Relaxed structures from a DFT study of interstitial Cu at the Ga core of the 30° Shockley partial in GaSb (F-43m)

They can include metastable forms and reference structures, such as a clean host or a free molecule. Learned potentials proposed many of the starting structures, and made any amorphous part.

The defect in the perfect supercell (CuGa288Sb288, charge +1), relaxed in r2SCAN:
577
Lattice="22.5373 -21.2484 0 22.5373 21.2484 0 0 0 17.3492" pbc="T T T"
Ga 30.046 -10.615 -0.001
Sb 40.07 -4.412 -0.001
Sb 10.01 6.181 0.001
Sb 17.54 6.181 0
Ga 12.518 7.039 0.002
Sb 20.042 9.738 0.002
Ga 15.054 10.643 0.044
Sb 15.03 13.297 0.001
Ga 17.538 14.184 0.008
Sb 12.484 9.707 0.063
Ga 21.289 -17.703 2.165
Sb 28.798 -15.05 2.165
Sb 21.288 -15.048 2.164
Ga 16.28 -14.164 2.164
Ga 23.791 -14.163 2.164
Sb 16.28 -11.509 2.164
Sb 23.791 -11.508 2.164
Sb 31.294 -11.511 2.166
Ga 11.272 -10.624 2.164
Ga 18.783 -10.624 2.164
Ga 26.293 -10.62 2.164
Ga 33.766 -10.556 2.23
Sb 11.271 -7.968 2.165
Sb 18.783 -7.968 2.164
Sb 26.292 -7.965 2.164
Sb 33.805 -7.92 2.168
Ga 13.776 -7.085 2.165
Ga 21.286 -7.082 2.165
Ga 28.793 -7.076 2.167
Ga 36.319 -7.063 2.175
Sb 6.263 -4.427 2.165
Sb 13.775 -4.429 2.165
Sb 21.287 -4.427 2.165
Sb 28.797 -4.421 2.164
Sb 36.315 -4.412 2.166
Ga 8.768 -3.545 2.165
Ga 16.279 -3.545 2.165
Ga 23.789 -3.539 2.165
Ga 31.298 -3.532 2.166
Ga 38.82 -3.527 2.168
Sb 1.256 -0.882 2.165
Sb 8.766 -0.889 2.165
Sb 16.279 -0.888 2.165
Sb 23.791 -0.883 2.165
Sb 31.302 -0.878 2.164
Sb 38.818 -0.875 2.166
Ga 3.76 0.001 2.165
Ga 11.27 -0.009 2.166
Ga 18.784 -0.006 2.165
Ga 26.294 0.003 2.165
Ga 33.807 0.005 2.165
Ga 41.324 0.007 2.165
Sb 11.269 2.647 2.167
Sb 3.758 2.657 2.165
Sb 18.786 2.651 2.167
Sb 26.296 2.659 2.165
Sb 33.809 2.66 2.164
Sb 41.322 2.661 2.165
Ga 6.262 3.541 2.165
Ga 13.774 3.523 2.168
Ga 21.288 3.541 2.164
Ga 28.799 3.546 2.164
Ga 36.313 3.545 2.164
Sb 13.774 6.181 2.174
Sb 21.289 6.199 2.165
Sb 28.8 6.201 2.165
Sb 36.313 6.2 2.164
Ga 8.765 7.078 2.169
Ga 16.279 7.056 2.164
Ga 23.794 7.085 2.164
Ga 31.305 7.085 2.164
Sb 16.291 9.715 2.183
Sb 23.794 9.74 2.166
Sb 31.305 9.74 2.165
Ga 18.79 10.634 2.165
Ga 26.299 10.627 2.164
Sb 18.787 13.287 2.169
Sb 26.298 13.282 2.165
Ga 21.294 14.172 2.166
Ga 28.803 14.166 2.165
Sb 21.29 16.827 2.165
Ga 23.796 17.711 2.165
Sb 22.54 -18.59 4.333
Ga 25.044 -17.706 4.333
Sb 17.532 -15.048 4.333
Sb 25.043 -15.05 4.333
Ga 20.036 -14.163 4.333
Ga 27.545 -14.164 4.334
Sb 12.524 -11.509 4.333
Sb 20.036 -11.508 4.333
Sb 27.543 -11.508 4.333
Ga 15.028 -10.624 4.333
Ga 22.539 -10.622 4.333
Ga 30.043 -10.618 4.338
Sb 15.028 -7.969 4.333
Sb 22.538 -7.967 4.333
Sb 30.047 -7.963 4.334
Ga 10.02 -7.084 4.333
Ga 17.531 -7.084 4.333
Ga 25.04 -7.079 4.333
Ga 32.544 -7.063 4.345
Sb 10.019 -4.428 4.333
Sb 17.532 -4.428 4.333
Sb 25.041 -4.424 4.333
Sb 32.552 -4.411 4.336
Sb 40.071 -4.419 4.334
Ga 5.013 -3.541 4.333
Ga 12.523 -3.546 4.334
Ga 20.035 -3.543 4.333
Ga 27.544 -3.536 4.333
Ga 35.059 -3.532 4.336
Sb 5.011 -0.885 4.333
Sb 12.523 -0.89 4.334
Sb 20.036 -0.888 4.334
Sb 27.546 -0.881 4.333
Sb 35.06 -0.878 4.334
Sb 42.574 -0.88 4.333
Ga 0.004 0.003 4.333
Ga 7.515 -0.003 4.333
Ga 15.027 -0.007 4.335
Ga 22.538 0.001 4.333
Ga 30.049 0.007 4.332
Ga 37.565 0.008 4.334
Sb 15.028 2.65 4.337
Sb 7.513 2.654 4.333
Sb 22.54 2.658 4.333
Sb 30.051 2.662 4.333
Sb 37.565 2.662 4.334
Ga 10.016 3.535 4.334
Ga 17.532 3.535 4.335
Ga 25.044 3.544 4.333
Ga 32.556 3.545 4.333
Ga 40.07 3.545 4.333
Sb 10.015 6.193 4.336
Sb 17.534 6.192 4.337
Sb 25.044 6.199 4.333
Sb 32.557 6.2 4.333
Ga 12.515 7.078 4.334
Ga 20.037 7.084 4.333
Ga 27.548 7.086 4.333
Ga 35.061 7.085 4.333
Sb 12.525 9.738 4.339
Sb 20.036 9.74 4.334
Sb 27.548 9.741 4.334
Ga 15.025 10.634 4.338
Ga 22.542 10.628 4.333
Ga 30.053 10.625 4.333
Sb 15.031 13.287 4.336
Sb 22.542 13.283 4.334
Sb 30.053 13.28 4.333
Ga 17.535 14.176 4.337
Ga 25.047 14.169 4.333
Sb 25.045 16.824 4.333
Ga 20.039 17.713 4.334
Ga 21.288 -17.704 6.502
Sb 28.796 -15.052 6.502
Sb 21.288 -15.049 6.502
Ga 16.28 -14.163 6.502
Ga 23.791 -14.164 6.502
Sb 16.28 -11.508 6.502
Sb 23.79 -11.508 6.502
Sb 31.3 -11.509 6.502
Ga 11.272 -10.624 6.502
Ga 18.784 -10.623 6.502
Ga 26.292 -10.62 6.502
Ga 33.798 -10.616 6.502
Sb 11.271 -7.969 6.502
Sb 18.783 -7.968 6.502
Sb 26.292 -7.965 6.502
Sb 33.807 -7.961 6.502
Ga 13.776 -7.085 6.502
Ga 21.286 -7.082 6.502
Ga 28.793 -7.076 6.502
Ga 36.31 -7.073 6.502
Sb 6.263 -4.426 6.502
Sb 13.776 -4.43 6.502
Sb 21.287 -4.427 6.502
Sb 28.797 -4.421 6.502
Sb 36.313 -4.419 6.502
Ga 8.768 -3.543 6.502
Ga 16.279 -3.546 6.502
Ga 23.789 -3.539 6.502
Ga 31.296 -3.526 6.502
Ga 38.818 -3.533 6.502
Sb 1.255 -0.883 6.502
Sb 8.767 -0.887 6.502
Sb 16.28 -0.89 6.502
Sb 23.791 -0.883 6.502
Sb 31.301 -0.874 6.502
Sb 38.818 -0.879 6.502
Ga 3.76 0.001 6.502
Ga 11.271 -0.005 6.502
Ga 18.784 -0.004 6.502
Ga 26.294 0.003 6.502
Ga 33.807 0.007 6.502
Ga 41.322 0.005 6.502
Sb 3.758 2.657 6.502
Sb 11.27 2.652 6.502
Sb 18.785 2.652 6.502
Sb 26.295 2.659 6.502
Sb 33.808 2.661 6.502
Sb 41.322 2.66 6.502
Ga 6.261 3.54 6.502
Ga 13.772 3.538 6.502
Ga 21.288 3.542 6.502
Ga 28.799 3.545 6.502
Ga 36.312 3.547 6.502
Sb 13.774 6.198 6.502
Sb 21.288 6.198 6.502
Sb 28.8 6.2 6.502
Sb 36.313 6.201 6.502
Ga 8.76 7.083 6.502
Ga 16.277 7.082 6.502
Ga 23.793 7.085 6.502
Ga 31.305 7.085 6.502
Sb 16.282 9.739 6.502
Sb 23.791 9.741 6.502
Sb 31.305 9.74 6.502
Ga 18.786 10.631 6.502
Ga 26.297 10.627 6.502
Sb 18.787 13.286 6.502
Sb 26.297 13.282 6.502
Ga 21.292 14.172 6.502
Ga 28.802 14.166 6.502
Sb 21.29 16.826 6.502
Ga 23.795 17.711 6.502
Sb 22.54 -18.59 8.67
Ga 25.044 -17.706 8.67
Sb 17.532 -15.048 8.67
Sb 25.043 -15.05 8.671
Ga 20.036 -14.163 8.67
Ga 27.545 -14.164 8.669
Sb 12.524 -11.509 8.671
Sb 20.036 -11.508 8.671
Sb 27.543 -11.508 8.67
Ga 15.028 -10.624 8.67
Ga 22.539 -10.622 8.671
Ga 30.043 -10.618 8.666
Sb 15.028 -7.969 8.671
Sb 22.538 -7.967 8.671
Sb 30.047 -7.963 8.67
Ga 10.02 -7.084 8.67
Ga 17.531 -7.084 8.671
Ga 25.04 -7.079 8.67
Ga 32.544 -7.063 8.658
Sb 10.019 -4.428 8.67
Sb 17.532 -4.428 8.671
Sb 25.041 -4.424 8.671
Sb 32.552 -4.411 8.667
Sb 40.071 -4.419 8.67
Ga 5.013 -3.541 8.67
Ga 12.523 -3.546 8.67
Ga 20.035 -3.543 8.67
Ga 27.544 -3.536 8.67
Ga 35.059 -3.532 8.668
Sb 5.011 -0.885 8.67
Sb 12.523 -0.89 8.669
Sb 20.036 -0.888 8.67
Sb 27.546 -0.881 8.671
Sb 35.061 -0.878 8.67
Sb 42.574 -0.88 8.67
Ga 0.004 0.003 8.67
Ga 7.515 -0.003 8.67
Ga 15.027 -0.007 8.669
Ga 22.538 0.001 8.671
Ga 30.049 0.007 8.671
Ga 37.565 0.008 8.669
Sb 15.028 2.65 8.667
Sb 7.513 2.654 8.67
Sb 22.54 2.658 8.67
Sb 30.051 2.662 8.671
Sb 37.565 2.662 8.67
Ga 10.016 3.535 8.669
Ga 17.532 3.535 8.669
Ga 25.044 3.544 8.67
Ga 32.556 3.545 8.671
Ga 40.07 3.545 8.67
Sb 10.015 6.193 8.667
Sb 17.534 6.192 8.666
Sb 25.044 6.199 8.67
Sb 32.557 6.2 8.671
Ga 12.515 7.077 8.669
Ga 20.037 7.084 8.67
Ga 27.549 7.086 8.67
Ga 35.061 7.085 8.671
Sb 12.525 9.738 8.665
Sb 20.036 9.74 8.669
Sb 27.548 9.741 8.67
Ga 15.025 10.634 8.666
Ga 22.542 10.628 8.67
Ga 30.053 10.625 8.67
Sb 15.031 13.287 8.667
Sb 22.542 13.283 8.67
Sb 30.053 13.28 8.67
Ga 17.535 14.176 8.667
Ga 25.047 14.169 8.67
Sb 25.045 16.824 8.67
Ga 20.039 17.713 8.67
Ga 21.289 -17.703 10.839
Sb 28.798 -15.05 10.838
Sb 21.288 -15.048 10.839
Ga 16.28 -14.164 10.839
Ga 23.791 -14.163 10.839
Sb 16.28 -11.509 10.839
Sb 23.791 -11.508 10.84
Sb 31.294 -11.511 10.838
Ga 11.272 -10.624 10.839
Ga 18.783 -10.624 10.839
Ga 26.293 -10.62 10.839
Ga 33.767 -10.556 10.774
Sb 11.271 -7.968 10.839
Sb 18.783 -7.968 10.839
Sb 26.292 -7.965 10.839
Sb 33.805 -7.92 10.836
Ga 13.776 -7.085 10.839
Ga 21.286 -7.082 10.839
Ga 28.793 -7.076 10.837
Ga 36.319 -7.063 10.829
Sb 6.263 -4.427 10.839
Sb 13.775 -4.429 10.839
Sb 21.287 -4.427 10.839
Sb 28.797 -4.421 10.839
Sb 36.315 -4.412 10.838
Ga 8.768 -3.545 10.839
Ga 16.279 -3.545 10.839
Ga 23.789 -3.539 10.839
Ga 31.298 -3.532 10.838
Ga 38.82 -3.527 10.835
Sb 1.256 -0.882 10.839
Sb 8.766 -0.889 10.838
Sb 16.279 -0.888 10.838
Sb 23.791 -0.883 10.839
Sb 31.302 -0.878 10.839
Sb 38.818 -0.875 10.838
Ga 3.76 0.001 10.839
Ga 11.27 -0.009 10.838
Ga 18.784 -0.006 10.838
Ga 26.294 0.003 10.839
Ga 33.807 0.005 10.839
Ga 41.324 0.007 10.838
Sb 11.269 2.647 10.836
Sb 3.758 2.657 10.839
Sb 18.786 2.651 10.836
Sb 26.296 2.659 10.839
Sb 33.809 2.66 10.839
Sb 41.322 2.661 10.839
Ga 6.262 3.541 10.838
Ga 13.774 3.524 10.835
Ga 21.288 3.541 10.839
Ga 28.799 3.546 10.839
Ga 36.313 3.545 10.839
Sb 13.774 6.181 10.83
Sb 21.289 6.199 10.838
Sb 28.8 6.201 10.839
Sb 36.313 6.2 10.839
Ga 8.765 7.078 10.834
Ga 16.279 7.056 10.839
Ga 23.794 7.085 10.839
Ga 31.305 7.085 10.839
Sb 16.291 9.715 10.82
Sb 23.794 9.74 10.837
Sb 31.305 9.74 10.839
Ga 18.79 10.634 10.838
Ga 26.299 10.627 10.839
Sb 18.787 13.287 10.835
Sb 26.298 13.282 10.839
Ga 21.294 14.172 10.838
Ga 28.803 14.166 10.839
Sb 21.29 16.827 10.838
Ga 23.796 17.711 10.839
Sb 12.484 9.707 12.941
Sb 22.54 -18.589 13.008
Ga 25.044 -17.706 13.007
Sb 17.532 -15.049 13.008
Sb 25.043 -15.05 13.008
Ga 20.036 -14.164 13.008
Ga 27.546 -14.165 13.007
Sb 12.524 -11.509 13.008
Sb 20.035 -11.508 13.008
Sb 27.546 -11.508 13.009
Ga 15.028 -10.624 13.008
Ga 22.538 -10.622 13.008
Ga 30.046 -10.615 13.004
Sb 15.027 -7.969 13.008
Sb 22.538 -7.967 13.008
Sb 30.045 -7.962 13.008
Ga 10.02 -7.084 13.008
Ga 17.531 -7.084 13.008
Ga 25.04 -7.079 13.007
Ga 32.54 -7.064 13.009
Sb 10.019 -4.428 13.008
Sb 17.531 -4.428 13.007
Sb 25.041 -4.424 13.008
Sb 32.553 -4.412 13.009
Sb 40.07 -4.412 13.005
Ga 5.013 -3.542 13.007
Ga 12.523 -3.546 13.008
Ga 20.035 -3.544 13.007
Ga 27.543 -3.536 13.007
Ga 35.059 -3.533 13.007
Sb 5.01 -0.886 13.008
Sb 12.523 -0.89 13.007
Sb 20.036 -0.888 13.007
Sb 27.546 -0.881 13.008
Sb 35.061 -0.879 13.008
Sb 42.574 -0.879 13.007
Ga 0.005 0.004 13.007
Ga 7.514 -0.006 13.007
Ga 15.027 -0.009 13.008
Ga 22.539 0 13.007
Ga 30.049 0.007 13.007
Ga 37.565 0.006 13.008
Sb 15.028 2.649 13.006
Sb 7.51 2.65 13.007
Sb 22.54 2.656 13.007
Sb 30.051 2.661 13.007
Sb 37.565 2.661 13.008
Ga 10.015 3.524 13.005
Ga 17.534 3.524 13.007
Ga 25.044 3.543 13.008
Ga 32.556 3.545 13.008
Ga 40.07 3.545 13.008
Sb 10.01 6.181 13.002
Sb 17.54 6.181 13.004
Sb 25.045 6.199 13.007
Sb 32.557 6.2 13.008
Ga 12.518 7.039 13.001
Ga 20.041 7.078 13.011
Ga 27.55 7.086 13.008
Ga 35.061 7.085 13.008
Sb 20.042 9.738 13.002
Sb 27.549 9.741 13.008
Ga 15.053 10.643 12.96
Ga 22.55 10.629 13.007
Ga 30.054 10.625 13.008
Sb 15.03 13.297 13.003
Sb 22.544 13.284 13.006
Sb 30.053 13.28 13.008
Ga 17.538 14.184 12.996
Ga 25.049 14.169 13.007
Sb 25.046 16.824 13.007
Ga 20.041 17.715 13.006
Ga 21.288 -17.704 15.176
Sb 28.794 -15.055 15.176
Sb 21.288 -15.049 15.176
Ga 16.28 -14.164 15.176
Ga 23.791 -14.164 15.176
Sb 16.28 -11.509 15.176
Sb 23.79 -11.508 15.176
Sb 31.282 -11.533 15.177
Ga 11.272 -10.624 15.176
Ga 18.783 -10.623 15.176
Ga 26.292 -10.62 15.176
Ga 33.753 -10.606 15.176
Sb 11.271 -7.969 15.176
Sb 18.783 -7.968 15.176
Sb 26.291 -7.965 15.176
Sb 33.802 -7.951 15.177
Ga 13.775 -7.085 15.176
Ga 21.286 -7.082 15.176
Ga 28.791 -7.074 15.176
Ga 36.312 -7.074 15.176
Sb 6.264 -4.427 15.176
Sb 13.775 -4.429 15.176
Sb 21.287 -4.427 15.176
Sb 28.796 -4.42 15.176
Sb 36.313 -4.419 15.177
Ga 8.768 -3.544 15.176
Ga 16.279 -3.546 15.176
Ga 23.789 -3.539 15.176
Ga 31.297 -3.528 15.176
Ga 38.819 -3.533 15.176
Sb 1.257 -0.88 15.176
Sb 8.766 -0.888 15.176
Sb 16.28 -0.89 15.176
Sb 23.791 -0.883 15.176
Sb 31.302 -0.875 15.176
Sb 38.817 -0.879 15.176
Ga 3.761 0.001 15.176
Ga 11.271 -0.009 15.176
Ga 18.784 -0.008 15.176
Ga 26.294 0.003 15.176
Ga 33.807 0.006 15.176
Ga 41.323 0.004 15.176
Sb 11.269 2.649 15.176
Sb 18.787 2.648 15.176
Sb 3.757 2.656 15.176
Sb 26.296 2.659 15.176
Sb 33.808 2.661 15.176
Sb 41.321 2.659 15.176
Ga 6.261 3.536 15.176
Ga 13.774 3.524 15.176
Ga 21.289 3.537 15.176
Ga 28.799 3.545 15.176
Ga 36.313 3.546 15.176
Sb 13.775 6.189 15.176
Sb 21.293 6.195 15.176
Sb 28.8 6.2 15.176
Sb 36.313 6.2 15.176
Ga 16.286 7.04 15.176
Ga 8.765 7.056 15.176
Ga 23.797 7.084 15.176
Ga 31.305 7.085 15.176
Sb 16.355 9.707 15.176
Sb 23.796 9.74 15.176
Sb 31.305 9.74 15.176
Cu 13.774 10.257 15.177
Ga 26.3 10.627 15.176
Ga 18.861 10.692 15.176
Sb 18.789 13.328 15.177
Sb 26.298 13.282 15.176
Ga 21.307 14.183 15.176
Ga 28.803 14.166 15.176
Sb 21.294 16.835 15.176
Ga 23.799 17.714 15.176
Sb 22.54 -18.589 17.345
Ga 25.044 -17.706 17.345
Sb 17.532 -15.049 17.345
Sb 25.043 -15.05 17.345
Ga 20.036 -14.164 17.345
Ga 27.546 -14.165 17.346
Sb 12.524 -11.509 17.345
Sb 20.035 -11.508 17.345
Sb 27.546 -11.508 17.344
Ga 15.028 -10.624 17.345
Ga 22.538 -10.622 17.345
Sb 15.027 -7.969 17.345
Sb 22.538 -7.967 17.345
Sb 30.045 -7.962 17.344
Ga 10.02 -7.084 17.345
Ga 17.531 -7.084 17.345
Ga 25.04 -7.079 17.346
Ga 32.54 -7.064 17.344
Sb 10.019 -4.428 17.345
Sb 17.531 -4.428 17.345
Sb 25.041 -4.423 17.345
Sb 32.553 -4.412 17.343
Ga 5.013 -3.542 17.345
Ga 12.523 -3.546 17.345
Ga 20.035 -3.544 17.345
Ga 27.543 -3.536 17.346
Ga 35.059 -3.533 17.346
Sb 5.01 -0.886 17.345
Sb 12.523 -0.89 17.346
Sb 20.036 -0.888 17.346
Sb 27.546 -0.881 17.345
Sb 35.061 -0.879 17.345
Sb 42.574 -0.879 17.346
Ga 0.005 0.004 17.346
Ga 7.514 -0.006 17.346
Ga 15.027 -0.009 17.345
Ga 22.539 0 17.345
Ga 30.049 0.007 17.346
Ga 37.565 0.006 17.345
Sb 15.028 2.649 17.347
Sb 7.51 2.65 17.346
Sb 22.54 2.656 17.346
Sb 30.051 2.661 17.345
Sb 37.565 2.661 17.345
Ga 10.015 3.524 17.347
Ga 17.534 3.525 17.346
Ga 25.044 3.543 17.345
Ga 32.556 3.545 17.345
Ga 40.07 3.545 17.345
Sb 25.045 6.199 17.346
Sb 32.557 6.2 17.345
Ga 20.041 7.078 17.342
Ga 27.549 7.085 17.345
Ga 35.061 7.085 17.345
Sb 27.549 9.741 17.345
Ga 22.55 10.629 17.345
Ga 30.054 10.625 17.345
Sb 22.544 13.284 17.346
Sb 30.053 13.28 17.345
Ga 25.049 14.169 17.345
Sb 25.046 16.824 17.345
Ga 20.041 17.715 17.347
